Calculations on Nd-doped, O-deficient anatase TiO2 (2 Nd_Ti + 1 V_O in 12 f.u.) (most stable ordering identified (P1), optimized at zero stress, undistorted anatase axes labeled so that a ≤ b, single-domain state at 0 K and fixed strain) with LDA (remark: the same calculation in r2SCAN+rVV10 missed its lab check; the anatase cell is partly reconstructed) yield a dielectric constant along a between fields of ±1 MV/cm of 27.0, a dielectric polarisation induced along a by a 1 MV cm⁻¹ field in the lower-permittivity sense of 2.28 μC/cm², an a-axis stored energy density U at 1 MV/cm for the stiffer polarity of 1.14 J/cm³, a ΔPa at E = 1 MV/cm (softer polarity) of 2.32 μC/cm² and a volumetric energy density on charging to 1 MV cm⁻¹ in the dielectrically softer sense along a of 1.16 J/cm³.

With LDA, we obtain for a rutile TiO2 supercell (8 formula units) containing 1 oxygen vacancy and 2 Al substituting for Ti (lowest arrangement found, (101) film strained 50% of the way to the lattice of MoO2, space group P1, the ideal rutile cell's axes, single domain at 0 K and fixed strain) (remark: the same calculation in r2SCAN+rVV10 missed its lab check; undoped rutile TiO2 comes out much too soft) a large-signal out-of-plane permittivity over ±1 MV/cm of 60.6, an out-of-plane induced polarization at 1 MV/cm (stiffer sense) of 5.20 μC/cm² and a stored energy density at an out-of-plane field of 1 MV/cm in the stiffer direction of 2.55 J/cm³.

With r2SCAN+rVV10 with PBEsol's Born charges and ε∞, we obtain for perovskite BaSnO3 ((110) film at -2% biaxial strain, space group Cmmm, pseudocubic axes a ≤ b, single domain at 0 K and fixed strain) (remark: not checked against measurements; functionals give different space groups) a large-signal out-of-plane permittivity over ±1 MV/cm of 18.9, an induced OOP polarization at a bias field of 1 MV/cm of 1.59 μC/cm² and a stored energy density at an out-of-plane field of 1 MV/cm of 0.79 J/cm³.

Calculations on rutile TiO2 with 2 Al for Ti and 1 O vacancy in 16 formula units (lowest arrangement found, (001) film at +2% biaxial strain, space group Cm, the ideal rutile cell's axes a ≤ b, single domain at 0 K and fixed strain) with r2SCAN+rVV10 with PBEsol's Born charges and ε∞ (remark: this method missed its lab check; the rutile cell can't hold a distortion that may lower it; seems to include a switch that may be irreversible; the cell is polar, so this may be a frozen ferroelectric's response; undoped rutile TiO2 comes out much too soft) yield a large-signal out-of-plane permittivity over ±1 MV/cm of 257, an out-of-plane induced polarization at 1 MV/cm (stiffer sense) of 16.24 μC/cm² and a stored energy density at an out-of-plane field of 1 MV/cm in the stiffer direction of 5.59 J/cm³.

With LDA, we obtain for the 8-formula-unit perovskite SrTiO3 cell containing 1 Zn in place of Ti and 1 vacant O site (lowest-energy configuration found, zero stress, space group Pm, pseudocubic axes a ≤ b ≤ c, single-domain response at 0 K and constant strain) (remark: the same calculation in r2SCAN+rVV10 missed its lab check; the cell is polar, so this may be a frozen ferroelectric's response; omits the quantum motion that keeps real SrTiO3 non-polar) a large-signal permittivity along c over ±1 MV/cm of 115, an induced polarization along c at 1 MV/cm of 10.10 μC/cm² and a Wst (1 MV/cm, E ∥ c) of 4.25 J/cm³.

Calculations on anatase TiO2 ((112) film at -2% biaxial strain, space group C2/c, the ideal anatase cell's axes a ≤ b, single domain at 0 K and fixed strain) with LDA (remark: the same calculation in r2SCAN+rVV10 missed its lab check) yield a large-signal out-of-plane permittivity over ±1 MV/cm of 51.8, an induced OOP polarization at a bias field of 1 MV/cm of 4.50 μC/cm² and a stored energy density at an out-of-plane field of 1 MV/cm of 2.25 J/cm³.

Calculations on the perovskite polymorph of BaTiO3 ((110) epilayer, biaxial strain 0%, SG R3m, pseudocubic a ≤ b, single domain, T = 0 K, const. strain) with r2SCAN+rVV10 with PBEsol's Born charges and ε∞ (remark: this method missed its lab check; the cell is polar, so this may be a frozen ferroelectric's response) yield a large-signal out-of-plane permittivity over ±1 MV/cm of 38.0, an out-of-plane induced polarization at 1 MV/cm (stiffer sense) of 3.02 μC/cm² and a stored energy density at an out-of-plane field of 1 MV/cm in the stiffer direction of 1.47 J/cm³.

With r2SCAN+rVV10 with PBEsol's Born charges and ε∞, we obtain for Ca-alloyed BaZrO3 perovskite with 2 Ca on the Ba sublattice per 8 formula units (one quasi-random cell, stress-free, space group Pmm2, pseudocubic axes a ≤ b ≤ c, single domain at 0 K and fixed strain) (remark: not checked against measurements; the perovskite cell's tilts and polarity may come from its cation order; the cell is polar, so this may be a frozen ferroelectric's response) a dielectric constant along a between fields of ±1 MV/cm of 53.2, an induced polarization along the a axis at E = 1 MV/cm of 4.62 μC/cm² and an energy stored per unit volume at 1 MV/cm in the a direction of 2.33 J/cm³.